Relaxed structures from a DFT study of Fe on Zn's site in MgZnO2 (Pmc21)

They can include metastable forms and reference structures, such as a clean host or a free molecule. Learned potentials proposed many of the starting structures, and made any amorphous part.

A periodic cell (FeMg16O32Zn15, charge +3, net moment 5 μB), relaxed in HSE06:
64
Lattice="-6.5291 5.614 5.1527 -6.5291 5.614 -5.1527 -6.5291 -5.614 5.1527" pbc="T T T"
Mg -6.524 4.64 -2.587
O -8.153 3.746 -1.981
O -4.891 3.751 -1.976
O -9.779 6.519 -1.981
Mg -9.777 0.942 -0.008
Mg -6.524 0.953 0.017
Mg -3.261 0.952 0.016
Zn -8.159 3.721 -0.012
Zn -4.891 3.715 -0.004
Zn -11.422 3.75 -0.027
Mg -9.792 6.575 -0.01
Zn -11.42 9.339 -0.014
O -8.166 1.866 0.589
O -4.892 1.87 0.594
O -13.05 4.678 0.604
O -9.792 4.677 0.604
O -6.524 4.689 0.588
O -11.42 7.476 0.603
O -13.047 10.303 0.594
O -11.423 1.862 0.671
Mg -9.787 -0.973 2.567
Mg -6.523 -0.964 2.567
Mg -3.259 -0.964 2.567
Zn -14.721 1.879 2.562
Fe -11.421 1.864 2.576
Zn -8.12 1.88 2.564
Zn -4.891 1.857 2.581
Mg -16.317 4.639 2.592
Mg -6.52 4.64 2.592
Mg -13.066 4.655 2.592
Mg -9.772 4.654 2.592
Zn -14.68 7.494 2.569
Zn -11.419 7.501 2.568
O -12.983 0.953 3.145
O -9.857 0.954 3.148
O -11.418 3.671 3.131
O -8.158 -1.868 3.171
O -4.891 -1.889 3.171
O -6.532 0.906 3.172
O -14.679 3.739 3.164
O -8.158 3.74 3.163
O -4.89 3.738 3.159
O -16.32 6.539 3.166
O -13.044 6.536 3.179
O -9.795 6.535 3.178
Mg -6.538 -4.673 5.146
Zn -8.153 -1.893 5.14
Mg -6.519 0.962 5.143
Zn -14.692 3.73 5.148
Zn -8.148 3.729 5.147
Mg -13.063 0.965 5.159
Mg -9.778 0.966 5.159
Zn -11.419 3.737 5.182
O -8.15 -3.747 5.741
O -9.788 -0.925 5.741
O -14.688 1.859 5.749
O -11.421 1.857 5.724
O -16.322 4.69 5.747
O -13.05 4.678 5.732
O -9.79 4.678 5.733
O -8.152 1.86 5.75
Zn -14.689 1.88 7.72
Zn -11.421 1.869 7.703
O -13.05 0.925 8.32

A periodic cell (FeMg16O32Zn15, charge +3, net moment 1 μB), relaxed in DD-RSH-CAM with forces of up to 0.18 eV/Å left:
64
Lattice="-6.5291 5.614 5.1527 -6.5291 5.614 -5.1527 -6.5291 -5.614 5.1527" pbc="T T T"
Mg -6.529 4.491 -2.649
O -4.894 3.745 -1.982
O -8.169 3.751 -1.997
O -9.811 6.508 -1.962
Zn -11.426 4.133 -0.166
Mg -9.656 0.87 -0.058
Mg -3.286 0.947 -0.042
Mg -6.504 0.961 -0.02
Zn -8.142 3.736 -0.016
Zn -4.891 3.72 0.014
Mg -13.071 6.601 0.013
Mg -9.768 6.598 0.006
Zn -11.415 9.327 -0.021
O -4.883 1.841 0.598
O -8.147 1.852 0.588
O -13.063 4.693 0.596
O -9.789 4.696 0.592
O -6.525 4.661 0.623
O -11.418 7.454 0.583
O -13.057 10.3 0.578
O -11.391 1.632 0.857
Zn -15.052 2.05 2.438
Mg -3.235 -0.951 2.528
Mg -6.557 -0.946 2.531
Zn -8.071 1.885 2.546
Mg -9.752 4.707 2.548
Mg -9.797 -1.023 2.553
Zn -4.948 1.849 2.576
Mg -6.523 4.625 2.585
Mg -13.108 4.694 2.555
Zn -14.681 7.479 2.577
Zn -11.42 7.467 2.565
Fe -11.194 1.953 2.842
O -8.156 -1.859 3.147
O -4.896 -1.853 3.116
O -11.452 3.694 3.099
O -8.187 3.735 3.149
O -9.819 0.891 3.201
O -6.545 0.887 3.202
O -4.893 3.728 3.159
O -14.708 3.762 3.157
O -13.053 6.529 3.173
O -9.786 6.531 3.162
O -16.338 6.55 3.17
O -12.743 0.791 3.289
Mg -6.633 -4.742 5.072
Zn -8.166 -1.859 5.11
Zn -8.179 3.722 5.134
Mg -9.743 0.902 5.247
Zn -14.686 3.734 5.156
Zn -11.43 3.794 5.242
Mg -13.052 0.918 5.365
O -8.156 -3.765 5.73
O -14.671 1.863 5.729
O -11.39 1.871 5.65
O -8.159 1.864 5.749
O -13.066 4.702 5.723
O -9.789 4.704 5.721
O -9.781 -0.953 5.772
O -16.326 4.686 5.753
Mg -9.834 -0.926 7.731
Zn -14.702 1.882 7.721
Zn -11.41 1.876 7.703
O -13.04 0.92 8.284

A periodic cell (FeMg16O32Zn15, charge +3, net moment 5 μB), relaxed in DD-RSH-CAM with forces of up to 0.21 eV/Å left:
64
Lattice="-6.5291 5.614 5.1527 -6.5291 5.614 -5.1527 -6.5291 -5.614 5.1527" pbc="T T T"
Mg -6.534 4.466 -2.649
O -8.172 3.746 -1.99
O -4.885 3.755 -1.985
O -9.809 6.511 -1.96
Zn -11.419 4.145 -0.173
Mg -9.655 0.882 -0.065
Mg -3.29 0.944 -0.045
Mg -6.5 0.964 -0.017
Zn -8.143 3.733 -0.009
Zn -4.882 3.723 0.014
Mg -13.069 6.602 0.017
Mg -9.772 6.602 0.01
Zn -11.41 9.334 -0.019
O -4.88 1.847 0.601
O -8.146 1.852 0.591
O -13.054 4.693 0.603
O -9.784 4.702 0.595
O -6.521 4.653 0.626
O -11.418 7.462 0.586
O -13.057 10.302 0.582
O -11.439 1.573 0.823
Zn -15.07 2.064 2.433
Mg -6.553 -0.938 2.527
Mg -3.232 -0.949 2.531
Mg -9.783 -0.999 2.565
Zn -8.077 1.889 2.556
Zn -4.948 1.85 2.578
Mg -6.508 4.618 2.585
Mg -13.079 4.696 2.565
Mg -9.749 4.684 2.557
Zn -14.678 7.476 2.582
Zn -11.409 7.47 2.569
Fe -11.298 1.887 2.824
O -8.149 -1.856 3.146
O -4.896 -1.851 3.11
O -11.421 3.682 3.102
O -9.802 0.919 3.211
O -6.539 0.891 3.205
O -8.162 3.742 3.154
O -4.876 3.729 3.162
O -14.695 3.768 3.155
O -13.045 6.536 3.175
O -9.781 6.521 3.16
O -16.338 6.553 3.165
O -12.799 0.764 3.304
Mg -6.66 -4.753 5.045
Zn -8.159 -1.849 5.108
Zn -8.18 3.719 5.132
Mg -9.738 0.915 5.238
Zn -14.685 3.746 5.157
Zn -11.416 3.79 5.233
Mg -13.072 0.908 5.394
O -11.407 1.861 5.64
O -8.16 -3.76 5.727
O -14.679 1.873 5.728
O -13.055 4.701 5.718
O -9.782 4.705 5.727
O -9.774 -0.942 5.769
O -8.154 1.867 5.759
O -16.327 4.701 5.759
Mg -9.823 -0.92 7.727
Zn -14.71 1.889 7.721
Zn -11.411 1.878 7.696
O -13.045 0.919 8.264

A periodic cell (FeMg16O32Zn15, charge +2, net moment 2 μB), relaxed in DD-RSH-CAM with forces of up to 0.24 eV/Å left:
64
Lattice="-6.5291 5.614 5.1527 -6.5291 5.614 -5.1527 -6.5291 -5.614 5.1527" pbc="T T T"
Mg -6.513 4.633 -2.583
O -4.9 3.748 -1.987
O -8.152 3.774 -1.997
O -9.771 6.522 -1.966
Mg -9.682 0.871 -0.063
Zn -11.432 4.105 -0.136
Mg -6.518 0.967 -0.004
Mg -3.285 0.969 -0.006
Zn -8.149 3.741 -0.014
Zn -4.9 3.733 0.005
Mg -9.774 6.599 0
Zn -11.429 9.341 -0.006
O -8.17 1.858 0.591
O -4.901 1.858 0.601
O -13.07 4.701 0.603
O -9.794 4.697 0.61
O -6.537 4.687 0.601
O -11.425 7.457 0.58
O -13.058 10.31 0.611
O -11.431 1.631 0.762
Mg -6.559 -0.942 2.545
Mg -3.237 -0.939 2.542
Mg -9.804 -0.996 2.571
Zn -14.724 1.895 2.56
Zn -8.119 1.884 2.564
Zn -4.895 1.86 2.584
Mg -6.525 4.642 2.566
Mg -13.1 4.695 2.571
Mg -9.774 4.691 2.578
Zn -14.682 7.5 2.573
Zn -11.431 7.479 2.571
Fe -11.396 1.879 2.857
O -4.897 -1.861 3.136
O -11.451 3.699 3.126
O -8.165 -1.854 3.158
O -9.88 0.915 3.196
O -6.544 0.905 3.19
O -12.945 0.964 3.182
O -8.175 3.748 3.157
O -4.904 3.743 3.168
O -14.693 3.754 3.158
O -16.332 6.538 3.156
O -13.065 6.536 3.182
O -9.796 6.534 3.179
Mg -6.651 -4.737 5.08
Zn -8.183 -1.876 5.139
Zn -14.689 3.737 5.146
Zn -8.169 3.739 5.149
Mg -13.068 0.931 5.219
Mg -9.772 0.918 5.222
Mg -6.548 0.988 5.155
Zn -11.433 3.796 5.213
O -8.162 -3.758 5.74
O -14.676 1.862 5.735
O -11.42 1.873 5.66
O -8.172 1.867 5.738
O -13.068 4.708 5.739
O -9.794 4.709 5.733
O -9.793 -0.935 5.763
O -16.327 4.687 5.763
Mg -9.81 -0.969 7.725
Zn -14.706 1.879 7.72
Zn -11.423 1.858 7.685
O -13.05 0.921 8.3

A periodic cell (FeMg16O32Zn15, charge +2, net moment 6 μB), relaxed in DD-RSH-CAM with forces of up to 0.16 eV/Å left:
64
Lattice="-6.5291 5.614 5.1527 -6.5291 5.614 -5.1527 -6.5291 -5.614 5.1527" pbc="T T T"
Mg -6.536 4.634 -2.573
O -8.169 3.76 -1.991
O -4.9 3.766 -1.989
O -9.79 6.52 -1.961
Zn -11.426 4.133 -0.161
Mg -9.665 0.879 -0.072
Mg -6.508 0.967 -0.006
Mg -3.284 0.968 -0.008
Zn -8.151 3.74 -0.012
Zn -4.899 3.739 0.004
Mg -9.78 6.605 0.004
Zn -11.429 9.345 -0.003
O -8.158 1.857 0.591
O -4.896 1.863 0.6
O -13.061 4.7 0.605
O -9.793 4.703 0.607
O -6.537 4.681 0.608
O -11.429 7.464 0.586
O -13.058 10.312 0.615
O -11.429 1.587 0.794
Mg -6.558 -0.936 2.535
Mg -3.24 -0.938 2.538
Mg -9.793 -0.983 2.576
Zn -14.742 1.886 2.57
Zn -8.116 1.891 2.568
Zn -4.9 1.864 2.585
Mg -6.517 4.647 2.57
Mg -13.087 4.689 2.576
Mg -9.769 4.68 2.578
Zn -14.677 7.494 2.575
Zn -11.425 7.492 2.576
Fe -11.423 1.844 2.834
O -4.9 -1.86 3.121
O -11.432 3.678 3.109
O -8.157 -1.851 3.16
O -13.013 0.941 3.199
O -9.841 0.936 3.199
O -6.54 0.906 3.192
O -4.895 3.747 3.17
O -14.688 3.752 3.159
O -8.161 3.755 3.16
O -16.334 6.539 3.151
O -13.055 6.536 3.181
O -9.797 6.528 3.18
Mg -6.662 -4.74 5.079
Zn -8.176 -1.873 5.139
Zn -14.69 3.739 5.149
Zn -8.167 3.737 5.147
Mg -13.097 0.921 5.217
Mg -9.763 0.927 5.216
Mg -6.548 0.99 5.158
Zn -11.425 3.786 5.207
O -11.432 1.861 5.641
O -8.164 -3.755 5.745
O -14.69 1.87 5.745
O -8.166 1.87 5.746
O -13.06 4.704 5.727
O -9.793 4.707 5.73
O -9.789 -0.929 5.757
O -16.328 4.7 5.764
Mg -9.803 -0.967 7.719
Zn -14.71 1.882 7.728
Zn -11.427 1.858 7.679
O -13.051 0.926 8.302

A periodic cell (FeMg16O32Zn15, charge +1, net moment 5 μB), relaxed in DD-RSH-CAM with forces of up to 0.20 eV/Å left:
64
Lattice="-6.5291 5.614 5.1527 -6.5291 5.614 -5.1527 -6.5291 -5.614 5.1527" pbc="T T T"
Mg -6.532 4.645 -2.579
O -8.163 3.763 -1.994
O -4.898 3.768 -1.99
O -9.784 6.527 -1.967
Mg -9.777 0.935 -0.017
Mg -6.528 0.955 0.004
Mg -3.267 0.953 0.004
Zn -8.165 3.745 -0.003
Zn -4.899 3.74 0.005
Zn -11.428 3.776 -0.021
Mg -13.057 6.561 0.006
Mg -9.799 6.56 0.006
Zn -11.428 9.353 -0.006
O -8.172 1.857 0.589
O -4.897 1.858 0.592
O -13.053 4.686 0.614
O -9.803 4.685 0.614
O -6.535 4.696 0.6
O -11.428 7.472 0.585
O -13.055 10.316 0.613
O -11.427 1.849 0.686
Mg -9.793 -0.97 2.572
Mg -6.532 -0.95 2.571
Mg -3.266 -0.949 2.571
Zn -14.724 1.884 2.568
Fe -11.427 1.872 2.579
Zn -8.131 1.883 2.567
Zn -4.899 1.864 2.581
Mg -13.079 4.685 2.577
Mg -9.777 4.684 2.576
Mg -6.528 4.665 2.575
Zn -14.688 7.487 2.575
Zn -11.428 7.49 2.575
O -11.428 3.673 3.125
O -8.163 -1.852 3.158
O -4.898 -1.871 3.156
O -6.542 0.913 3.186
O -12.975 0.963 3.159
O -9.879 0.961 3.159
O -14.689 3.754 3.159
O -8.167 3.753 3.159
O -4.898 3.753 3.157
O -16.332 6.539 3.177
O -13.057 6.535 3.186
O -9.8 6.534 3.186
Mg -6.548 -4.678 5.136
Zn -8.16 -1.869 5.149
Mg -13.072 0.943 5.182
Mg -9.784 0.942 5.181
Zn -14.699 3.745 5.155
Zn -8.155 3.747 5.155
Zn -11.428 3.759 5.189
O -8.154 -3.757 5.743
O -14.694 1.857 5.733
O -11.428 1.858 5.697
O -8.163 1.858 5.731
O -13.058 4.693 5.748
O -9.798 4.692 5.748
O -9.791 -0.919 5.751
O -16.329 4.701 5.764
Mg -9.799 -0.949 7.725
Zn -14.696 1.87 7.729
Zn -11.427 1.864 7.702
O -13.051 0.926 8.33

A periodic cell (FeMg16O32Zn15, net moment 4 μB), relaxed in DD-RSH-CAM with forces of up to 0.14 eV/Å left:
64
Lattice="-6.5291 5.614 5.1527 -6.5291 5.614 -5.1527 -6.5291 -5.614 5.1527" pbc="T T T"
Mg -6.548 4.656 -2.578
O -8.173 3.753 -1.99
O -4.899 3.775 -1.995
O -9.805 6.532 -1.965
Mg -9.791 0.946 -0.013
Mg -6.53 0.952 -0.002
Mg -3.266 0.951 -0.002
Zn -11.427 3.732 -0.006
Zn -8.168 3.743 0
Zn -4.899 3.745 -0.002
Mg -13.055 6.563 0.004
Mg -9.8 6.564 0.004
Zn -11.428 9.362 -0.001
O -11.425 1.842 0.553
O -8.161 1.857 0.581
O -4.898 1.858 0.583
O -13.055 4.692 0.606
O -9.8 4.694 0.607
O -6.533 4.691 0.606
O -11.428 7.476 0.587
O -13.061 10.311 0.605
Mg -9.778 -0.96 2.574
Mg -6.529 -0.946 2.579
Mg -3.269 -0.946 2.579
Zn -14.713 1.87 2.574
Fe -11.425 1.851 2.609
Zn -8.141 1.87 2.572
Zn -4.899 1.87 2.577
Mg -13.062 4.68 2.577
Mg -9.795 4.679 2.578
Mg -6.533 4.663 2.575
Zn -14.693 7.484 2.578
Zn -11.428 7.495 2.577
O -4.899 -1.863 3.148
O -8.152 -1.862 3.163
O -13.106 0.906 3.19
O -9.749 0.903 3.186
O -6.521 0.918 3.188
O -14.691 3.758 3.156
O -11.43 3.802 3.183
O -8.165 3.758 3.157
O -4.899 3.758 3.157
O -16.324 6.529 3.17
O -13.059 6.544 3.182
O -9.797 6.544 3.182
Mg -6.532 -4.667 5.142
Zn -8.159 -1.871 5.153
Mg -13.077 0.943 5.161
Mg -9.778 0.942 5.158
Zn -14.693 3.745 5.151
Zn -8.163 3.746 5.152
Zn -11.428 3.759 5.164
O -8.164 -3.758 5.735
O -14.699 1.861 5.741
O -11.427 1.851 5.713
O -8.156 1.86 5.739
O -9.794 -0.923 5.759
O -16.323 4.697 5.758
O -13.065 4.701 5.764
O -9.791 4.701 5.764
Mg -9.795 -0.951 7.728
Zn -14.69 1.869 7.731
Zn -11.428 1.863 7.718
O -13.06 0.914 8.325

A periodic cell (FeMg16O32Zn15, charge -2, net moment 2 μB), relaxed in DD-RSH-CAM:
64
Lattice="-6.5291 5.614 5.1527 -6.5291 5.614 -5.1527 -6.5291 -5.614 5.1527" pbc="T T T"
Mg -9.797 4.688 -2.563
Mg -6.518 4.686 -2.56
O -4.917 3.707 -1.997
O -8.165 3.779 -1.996
O -9.805 6.553 -1.98
Mg -13.064 0.941 0.007
Mg -6.51 0.931 -0.014
Mg -3.264 0.931 -0.01
Mg -9.797 0.978 0.003
Zn -4.887 3.732 -0.005
Zn -11.423 3.757 0
Zn -8.167 3.753 0.009
Mg -9.797 6.589 -0.015
Zn -11.437 9.365 0.006
O -8.119 1.849 0.496
O -11.456 1.866 0.505
O -4.891 1.841 0.578
O -13.08 4.711 0.578
O -9.794 4.738 0.569
O -6.514 4.705 0.596
O -11.448 7.467 0.559
O -13.056 10.314 0.631
Zn -8.308 1.929 2.536
Mg -13.099 4.688 2.545
Mg -9.799 -1.042 2.565
Mg -6.557 -0.923 2.586
Zn -14.666 1.862 2.58
Fe -11.172 1.947 2.607
Zn -4.93 1.87 2.573
Mg -9.785 4.594 2.556
Mg -16.326 4.659 2.612
Mg -6.499 4.689 2.563
Zn -11.424 7.438 2.559
Zn -14.69 7.501 2.602
O -4.908 -1.826 3.149
O -8.152 -1.901 3.155
O -13.048 0.924 3.18
O -6.596 0.956 3.152
O -14.695 3.76 3.164
O -11.503 3.84 3.182
O -8.09 3.833 3.209
O -4.898 3.76 3.166
O -16.328 6.538 3.176
O -13.073 6.53 3.173
O -9.796 6.488 3.175
O -9.799 0.723 3.294
Zn -8.178 -1.886 5.147
Mg -13.041 0.955 5.124
Mg -6.56 0.963 5.117
Mg -9.79 0.911 5.218
Zn -14.688 3.748 5.156
Zn -11.432 3.757 5.159
Zn -8.159 3.753 5.168
O -8.169 -3.774 5.733
O -14.678 1.854 5.722
O -16.327 4.708 5.75
O -9.796 -0.949 5.813
O -11.42 1.866 5.75
O -8.17 1.863 5.763
O -13.062 4.697 5.776
O -9.799 4.694 5.781
Zn -14.694 1.826 7.72
Zn -11.432 1.893 7.75
O -13.044 0.922 8.336

A periodic cell (FeMg16O32Zn15, charge -2, net moment 4 μB), relaxed in DD-RSH-CAM with forces of up to 0.12 eV/Å left:
64
Lattice="-6.5291 5.614 5.1527 -6.5291 5.614 -5.1527 -6.5291 -5.614 5.1527" pbc="T T T"
Mg -6.542 4.665 -2.571
O -8.172 3.757 -1.993
O -4.902 3.764 -1.996
O -9.804 6.525 -1.963
Mg -13.047 0.95 0.003
Mg -9.78 0.939 -0.021
Mg -6.528 0.95 -0.002
Mg -3.262 0.952 0.001
Zn -11.424 3.75 -0.006
Zn -8.166 3.75 0.003
Zn -4.9 3.751 0.001
Mg -9.8 6.564 0.002
Zn -11.43 9.364 0
O -11.403 1.855 0.55
O -8.161 1.858 0.576
O -4.897 1.859 0.578
O -13.059 4.702 0.605
O -9.797 4.704 0.614
O -6.534 4.697 0.619
O -11.429 7.474 0.582
O -13.058 10.319 0.616
Mg -9.782 -0.978 2.569
Mg -6.528 -0.949 2.579
Mg -3.27 -0.946 2.577
Zn -14.708 1.865 2.576
Fe -11.403 1.871 2.614
Zn -8.145 1.862 2.571
Zn -4.899 1.865 2.573
Mg -13.082 4.692 2.569
Mg -9.802 4.681 2.579
Mg -6.536 4.662 2.584
Zn -14.697 7.485 2.57
Zn -11.43 7.485 2.578
O -4.898 -1.866 3.148
O -8.151 -1.869 3.158
O -13.1 0.904 3.208
O -9.757 0.874 3.18
O -6.524 0.91 3.187
O -14.696 3.757 3.155
O -11.454 3.808 3.165
O -8.175 3.753 3.155
O -4.902 3.754 3.158
O -16.325 6.525 3.169
O -13.066 6.544 3.186
O -9.798 6.537 3.19
Zn -8.161 -1.868 5.152
Mg -13.073 0.94 5.165
Mg -9.782 0.936 5.151
Mg -6.527 0.949 5.151
Zn -14.69 3.748 5.151
Zn -11.43 3.766 5.162
Zn -8.162 3.755 5.153
O -8.155 -3.758 5.733
O -14.698 1.859 5.738
O -11.425 1.857 5.701
O -8.16 1.861 5.726
O -9.793 -0.919 5.763
O -16.323 4.698 5.758
O -13.065 4.707 5.768
O -9.793 4.707 5.765
Mg -9.8 -0.953 7.728
Zn -14.687 1.857 7.733
Zn -11.427 1.861 7.71
O -13.053 0.911 8.338

A periodic cell (FeMg16O32Zn15, charge +3, net moment 3 μB), relaxed in DD-RSH-CAM with forces of up to 0.19 eV/Å left:
64
Lattice="-6.5291 5.614 5.1527 -6.5291 5.614 -5.1527 -6.5291 -5.614 5.1527" pbc="T T T"
Mg -6.557 4.68 -2.551
O -4.888 3.774 -2.072
O -8.173 3.781 -1.986
O -9.779 6.534 -1.961
Mg -9.786 0.944 -0.009
Mg -3.241 0.94 0.016
Zn -8.176 3.74 0.012
Zn -4.887 3.745 -0.043
Zn -11.412 3.762 -0.021
Mg -9.773 6.546 0.001
Mg -6.535 0.938 0.166
Zn -11.425 9.36 0.412
O -8.175 1.852 0.581
O -4.884 1.865 0.582
O -13.052 4.681 0.597
O -9.798 4.684 0.614
O -6.522 4.687 0.558
O -11.424 7.459 0.579
O -13.062 10.31 0.614
O -11.425 1.84 0.683
Zn -4.883 1.729 2.545
Mg -13.05 4.532 2.521
Mg -16.209 4.715 2.512
Mg -6.635 4.727 2.505
Zn -14.993 7.671 2.457
Mg -6.522 -0.993 2.59
Mg -9.741 -0.939 2.591
Mg -3.284 -0.923 2.576
Zn -14.718 1.88 2.562
Fe -11.413 1.852 2.579
Zn -8.138 1.89 2.563
Mg -9.788 4.651 2.569
Zn -11.272 7.525 2.553
O -4.895 3.745 2.897
O -9.845 0.957 3.149
O -11.413 3.656 3.139
O -8.157 -1.867 3.16
O -4.878 -1.886 3.162
O -6.539 0.902 3.153
O -12.985 0.967 3.156
O -14.678 3.75 3.166
O -8.164 3.75 3.152
O -16.332 6.533 3.178
O -9.768 6.505 3.195
O -12.839 6.4 3.277
Mg -6.539 -4.669 5.141
Zn -8.152 -1.895 5.134
Mg -9.792 0.936 5.141
Mg -6.526 0.925 5.13
Zn -8.164 3.758 5.124
Mg -13.055 0.955 5.163
Zn -14.671 3.723 5.162
Zn -11.413 3.744 5.204
O -9.787 -0.923 5.722
O -14.683 1.845 5.74
O -11.41 1.848 5.714
O -8.151 1.847 5.738
O -8.144 -3.767 5.751
O -16.316 4.699 5.755
O -13.046 4.673 5.77
O -9.783 4.685 5.763
Zn -14.685 1.873 7.727
Zn -11.474 1.866 7.699
O -13.058 0.913 8.337

A periodic cell (FeMg16O32Zn15, charge +2), relaxed in DD-RSH-CAM:
64
Lattice="-6.5291 5.614 5.1527 -6.5291 5.614 -5.1527 -6.5291 -5.614 5.1527" pbc="T T T"
Mg -6.494 4.611 -2.599
O -4.891 3.737 -1.983
O -8.136 3.769 -2.005
O -9.761 6.515 -1.973
Mg -9.743 0.916 0.002
Mg -6.511 0.942 -0.011
Mg -3.273 0.942 -0.013
Zn -8.143 3.746 -0.018
Zn -4.892 3.729 0.012
Zn -11.42 3.831 -0.02
Mg -13.056 6.558 0.004
Mg -9.784 6.558 0.003
Zn -11.421 9.338 -0.019
O -4.891 1.848 0.594
O -8.153 1.853 0.583
O -13.054 4.675 0.608
O -9.786 4.676 0.609
O -6.525 4.71 0.587
O -11.419 7.459 0.574
O -13.048 10.307 0.61
O -11.421 1.836 0.827
Zn -14.772 1.925 2.533
Zn -8.068 1.927 2.533
Mg -9.817 -1.003 2.552
Mg -6.533 -0.96 2.564
Mg -3.25 -0.961 2.564
Fe -11.419 1.856 2.568
Zn -4.892 1.857 2.58
Mg -13.103 4.658 2.556
Mg -9.739 4.657 2.557
Mg -6.507 4.674 2.57
Zn -14.675 7.479 2.575
Zn -11.42 7.465 2.562
O -8.176 -1.845 3.148
O -12.842 1.03 3.107
O -9.999 1.029 3.109
O -11.421 3.515 3.075
O -4.89 3.746 3.15
O -4.892 -1.869 3.177
O -6.551 0.902 3.181
O -14.698 3.753 3.163
O -8.143 3.755 3.163
O -16.325 6.546 3.204
O -13.044 6.499 3.172
O -9.796 6.499 3.171
Zn -8.168 -1.869 5.136
Mg -6.569 -4.698 5.152
Mg -13.039 0.956 5.203
Mg -9.802 0.956 5.204
Zn -14.694 3.735 5.158
Zn -11.42 3.73 5.246
Zn -8.147 3.735 5.158
O -8.159 -3.762 5.735
O -9.788 -0.905 5.739
O -14.674 1.845 5.726
O -8.167 1.845 5.725
O -11.421 1.856 5.743
O -13.042 4.679 5.732
O -9.798 4.68 5.733
O -16.323 4.692 5.762
Mg -9.803 -0.938 7.722
Zn -14.694 1.866 7.729
Zn -11.42 1.864 7.735
O -13.044 0.932 8.355

A periodic cell (FeMg16O32Zn15, charge +2, net moment 4 μB), relaxed in DD-RSH-CAM with forces of up to 0.17 eV/Å left:
64
Lattice="-6.5291 5.614 5.1527 -6.5291 5.614 -5.1527 -6.5291 -5.614 5.1527" pbc="T T T"
Mg -6.527 4.496 -2.646
O -8.163 3.75 -1.992
O -4.883 3.756 -1.989
O -9.803 6.517 -1.966
Mg -9.758 0.926 -0.02
Mg -6.518 0.945 -0.007
Mg -3.272 0.931 -0.024
Zn -8.155 3.734 -0.001
Zn -4.884 3.725 0.01
Zn -11.419 3.801 -0.032
Mg -13.053 6.556 0.011
Mg -9.798 6.556 0.01
Zn -11.409 9.341 -0.019
O -8.159 1.845 0.589
O -4.882 1.842 0.593
O -13.047 4.679 0.614
O -9.789 4.684 0.605
O -6.52 4.669 0.618
O -11.424 7.469 0.587
O -13.051 10.31 0.583
O -11.421 1.849 0.677
Fe -11.302 1.93 2.535
Zn -15.014 2.04 2.455
Mg -9.782 -0.986 2.56
Mg -6.529 -0.955 2.562
Mg -3.258 -0.963 2.565
Zn -8.098 1.882 2.555
Zn -4.943 1.853 2.574
Mg -6.52 4.635 2.592
Mg -13.07 4.687 2.567
Mg -9.749 4.689 2.561
Zn -14.686 7.471 2.578
Zn -11.415 7.468 2.572
O -11.413 3.683 3.122
O -8.157 -1.86 3.15
O -4.894 -1.863 3.156
O -12.81 0.841 3.237
O -6.543 0.898 3.192
O -9.86 0.951 3.161
O -8.164 3.739 3.159
O -4.88 3.736 3.151
O -14.691 3.767 3.158
O -16.328 6.545 3.184
O -13.049 6.53 3.179
O -9.787 6.528 3.175
Mg -6.539 -4.688 5.105
Zn -8.146 -1.847 5.123
Zn -8.164 3.728 5.144
Mg -9.766 0.935 5.19
Zn -11.413 3.749 5.205
Zn -14.69 3.751 5.167
Mg -13.063 0.933 5.368
O -8.144 -3.766 5.738
O -11.406 1.85 5.712
O -14.698 1.863 5.729
O -8.153 1.851 5.742
O -13.043 4.682 5.738
O -9.788 4.688 5.746
O -9.779 -0.928 5.757
O -16.324 4.697 5.758
Mg -9.815 -0.914 7.726
Zn -14.701 1.876 7.732
Zn -11.407 1.881 7.723
O -13.045 0.917 8.292

A periodic cell (FeMg16O32Zn15, charge +3, net moment 3 μB), relaxed in HSE06 with forces of up to 0.10 eV/Å left:
64
Lattice="-6.5291 5.614 5.1527 -6.5291 5.614 -5.1527 -6.5291 -5.614 5.1527" pbc="T T T"
Mg -9.785 4.638 -2.579
Mg -6.529 4.648 -2.596
O -8.143 3.743 -1.992
O -4.89 3.741 -2.015
O -9.778 6.523 -1.979
Mg -9.78 0.955 -0.009
Mg -6.528 0.961 0.029
Mg -3.249 0.959 0.031
Zn -8.158 3.736 -0.005
Zn -11.422 3.768 -0.01
Zn -4.894 3.767 -0.032
Mg -9.774 6.548 -0.003
Zn -11.422 9.323 0.099
O -8.168 1.857 0.587
O -4.888 1.899 0.635
O -13.051 4.679 0.603
O -9.791 4.677 0.603
O -6.524 4.691 0.592
O -11.417 7.463 0.589
O -13.035 10.29 0.555
O -11.419 1.85 0.68
Mg -9.782 -0.962 2.558
Mg -6.529 -0.975 2.576
Zn -4.889 1.77 2.581
Zn -14.707 1.886 2.562
Fe -11.42 1.867 2.582
Zn -8.131 1.885 2.557
Mg -13.054 4.65 2.573
Mg -9.785 4.647 2.571
Mg -16.264 4.666 2.553
Mg -6.579 4.666 2.555
Zn -14.676 7.501 2.566
Zn -11.423 7.487 2.568
O -12.984 0.946 3.14
O -9.855 0.95 3.14
O -11.42 3.669 3.142
O -8.172 -1.872 3.162
O -4.893 -1.89 3.173
O -6.531 0.909 3.175
O -14.672 3.745 3.17
O -8.171 3.743 3.17
O -4.891 3.725 3.154
O -16.324 6.542 3.162
O -13.028 6.532 3.186
O -9.796 6.541 3.18
Mg -6.531 -4.659 5.148
Zn -14.661 3.73 5.148
Zn -8.18 3.727 5.149
Zn -8.154 -1.878 5.151
Mg -9.783 0.95 5.162
Mg -6.534 0.936 5.153
Mg -13.059 0.951 5.159
Zn -11.425 3.748 5.191
O -8.143 -3.756 5.743
O -9.79 -0.926 5.742
O -11.421 1.86 5.719
O -16.338 4.676 5.706
O -9.797 4.693 5.747
O -14.685 1.857 5.753
O -8.156 1.856 5.752
O -13.048 4.696 5.751
Zn -14.694 1.884 7.722
Zn -11.419 1.88 7.689
O -13.052 0.929 8.318
